First-principles data

tetragonal OP2Te2 [P4/nmm] / r²SCAN+rVV10 (remark: doubtful) / density of states within about 0.2 eV of the Fermi energy 0.144 states/eV per atom
trigonal AsO6PbSb [P-31c], under biaxial strain of +2.4% in the (0001) plane, other dimensions fixed / HSE06@PBE / computed electronic band gap 2.90 eV
Na2GeO2 [C2/c] / GGA-PBEsol / volume per atom 16.8 Å³/atom
W2MoReTe8 [Pm], +0.8% biaxial strain in the (001) plane / GGA-PBE / computed electronic band gap 0.00 eV
HfS2Se2V, nanosheet / HSE06 hybrid DFT / total magnetic moment per atom 0.20 μ_B/atom
trigonal CoCu2Ni [P3m1], (0001) biaxial strain, ε = -2.4% / GGA-PBEsol / density of states within about 0.2 eV of the Fermi energy 0.644 states/eV per atom / spin polarization near the Fermi level -33.97 % / largest local magnetic moment (spin contribution) 1.623 μB / energy difference ΔE with respect to the unstrained lattice 18.97 meV/atom / average in-plane stress (tensile positive) -11.64 GPa
monoclinic AlAs3GaIn2P [Cm], (001) biaxial strain, ε = +1.2% / PET-OMat-S (machine-learned potential) / energy difference ΔE with respect to the unstrained lattice 2.396 meV/atom / average in-plane stress (tensile positive) 1.221 GPa
orthorhombic InN6Sc5 [Cmmm], (100) biaxial strain, ε = +1.5% / GGA-PBE / distance from indium to the furthest atom in its first coordination sphere 2.398 Å / ε_⊥ (normal to the (100) plane) -0.926 %
monoclinic AgAlB4C4 [P2/m], uniaxial ε_[001] = +1%, ε_⊥ = 0 / GGA-PBE / energy difference ΔE with respect to the unstrained lattice 0.163 meV/atom / uniaxial normal stress (compression negative) 1.484 GPa
NbP [I41md], +1% biaxial strain in the (001) plane / r2SCAN meta-GGA / energy difference ΔE with respect to the unstrained lattice 3.820 meV/atom / average in-plane stress (tensile positive) 3.641 GPa
NiCu2Al [Cmmm], +3% biaxial strain in the (010) plane / WC / computed electronic band gap 0.00 eV
HfSnS4, sheet, +1.5% uniaxial strain along a shortest lattice vector / GGA-PBEsol / energy difference ΔE with respect to the unstrained lattice 1.800 meV/atom / uniaxial stress (tension positive) 1.095 N/m